Simulation summary

At the r2SCAN+rVV10 level, a vacuum-separated Hf0.5Zr0.5O2 (101) slab containing 5 cation planes and constructed from the tetragonal structure (space group P42/nmc) (orientation given in the axes of a 3.6 × 3.6 × 5.2 Å cell, Hf planes alternating with Zr planes, 4 HF per surface, in-plane cell area 45 Å²) (remark: not checked against measurements; it may have no barrier to the lower form; sensitive to the arrangement of H; only metastable; the k-mesh can miss a band edge) shows an electron affinity χ referenced to the bulk CBM on the side with the higher vacuum level of 2.20 eV and an EA (bulk band edge, lower-vacuum-level surface) of 1.97 eV.
At the r2SCAN+rVV10 level, a free-standing (011) slab of nonpolar orthorhombic (Pbcn) ZrO2 with 8 cation layers (Miller indices referred to a 5.0 × 5.6 × 5.2 Å cell, clean surface) (remark: not checked against measurements; the Pbcn crystal isn't quite a minimum; it may have no barrier to the lower form; only metastable; the k-mesh can miss a band edge) shows a bulk-referenced electron affinity (average of the two surfaces) of 1.29 eV.